{"compound": "a-InGaO (In:Ga = 2:1)", "system": "In atom (bonded to 5 O; 3.82 Å from the defect) at an O vacancy holding one H (charge +1; as H on metal; the missing O was bonded to 2 In and 1 Ga; nearest metals Ga at 1.9 Å, In at 2.1 Å, In at 2.2 Å, In at 3.4 Å and In at 3.6 Å)", "method": "r2SCAN meta-GGA", "remark": "such values missed their lab check, which had only other elements; a learned potential made the glass; the sign means little, as η is near 1", "quadrupole coupling C_Q of ¹¹⁵In [MHz]": 358, "field-gradient asymmetry η": 0.94}